hybrid DFT (HSE06) predicts that a Li substitutional on Nb in Ir3Nb [Pm-3m] (1 out of 8) (remark: doubtful: it includes the strain energy of another functional's geometry) has a substitution energy of 2.78 eV.
DFT (r2SCAN) predicts that a Mn substitutional on Fe (10-fold site) in Fe6B2Si [Immm] (1 out of 24) has a substitution energy of -0.07 eV.
HSE06+D3(BJ) predicts that a Cl substitutional on Se (site 1 of 4) in 4H(a)-TaSe2 (1 out of 24) (remark: doubtful: it includes the strain energy of another functional's geometry) has a substitution energy of -0.75 eV.
DFT-PBEsol gives Te substituting for P in TiNi4P2 [P42/mnm] (1 in 8) a substitution energy of 2.61 eV.
DFT-PBEsol gives a Na substitutional on Ca in CaGe2O5 [Pbam] (1 out of 4) a substitution energy of 5.46 eV.
SCAN+rVV10 gives K substituting for Sr (site 1 of 2) in Sr2CuO2ClBr [I4mm] (1 in 10) (remark: doubtful: it includes the strain energy of another functional's geometry) a substitution energy of 3.31 eV.
DFT-PBEsol gives Pd substituting for Rh in Rh2CuSi [Fm-3m] (1 in 16) a substitution energy of 0.11 eV.
DFT (r2SCAN) predicts that a Ru substitutional on Ir in Ni7Ir [Fm-3m] (1 out of 4) has a substitution energy of 0.54 eV.
r2SCAN+rVV10 predicts that a Sb substitutional on Sn (site 2 of 3) in Sn3HfS8 [Pm] (1 out of 6) has a substitution energy of 0.78 eV.
DFT-PBEsol predicts that a vanadium substitutional on Nb in Mo2W3NbC3 [P3m1] (1 out of 4) has a substitution energy of 0.09 eV.
hybrid DFT (HSE06) predicts that an In substitutional on Tl in TlScGeBr6 [P312] (1 out of 6) (remark: doubtful: it includes the strain energy of another functional's geometry) has a substitution energy of 0.50 eV.
SevenNet-l3i5 (machine-learned potential) predicts that a C substitutional on Si in 1T-SiTe2 (1 out of 9) (remark: doubtful: it includes the strain energy of another functional's geometry) has a substitution energy of 3.33 eV.